At the HSE level, Pd_{Zn} in wurtzite zinc(II) oxide (total spin moment of 2 μB in the 0 charge state and 1 μB in the -1 charge state) shows a transition level above valence band (0/-1) of 2.44 eV and a transition level below conduction band (0/-1) of 0.10 eV.
At the DLPNO-CCSD(T)/CBS//B3LYP-D4 plus ωB97M-V/SMD solvation with no outer waters level, the formation of [HfF5(OH)]²⁻ from [HfF4(OH)2]²⁻ and HF in aqueous solution with release of H2O (remark: not checked against measurements, and ωB97M-V/SMD's mean absolute error on binding constants is 8.1 log units) shows a log10 of the equilibrium constant at 25 °C of 11.7.